r2SCAN+rVV10 gives Zr2Sn2S7 in R-3m a net magnetic moment μ of 0.0 μB/atom. DFT (PBE) predicts that AcPd₂In₃ in P6/mmm has a net magnetic moment μ of 0.0 μB/atom. r2SCAN+rVV10 predicts that ZrSiS in P4/nmm has a net magnetic moment μ of 0.0 μB/atom. r2SCAN+rVV10 gives SrAlH₄I in P1̄ a net magnetic moment μ of 0.0 μB/atom. HSE06+D3 predicts that Pb₂(BF₄)ClF₂ in Cm has a net magnetic moment μ of 0.0 μB/atom. DFT (r2SCAN) predicts that BaV₂As₂ in I4/mmm has a net magnetic moment μ of 0.0 μB/atom. r2SCAN+rVV10 predicts that Zr₂TlP in R3̄m has a net magnetic moment μ of 0.0 μB/atom. DFT (PBE) gives Ba2Pt2Zn in Immm a net magnetic moment μ of 0.0 μB/atom. r2SCAN+rVV10 gives rock-salt PbTe in Fm-3m a net magnetic moment μ of 0.0 μB/atom. DFT (r2SCAN) predicts that Ir3Ga2Ge5 in I4/mmm has a net magnetic moment μ of 0.0 μB/atom. DFT (r2SCAN) predicts that Nb3V2GeSi2 in Cmcm (remark: the magnetic order is undecided) has a net magnetic moment μ of 0.0 μB/atom. DFT (r2SCAN) gives K₃V₅O₁₄ in P31m a net magnetic moment μ of 0.0 μB/atom.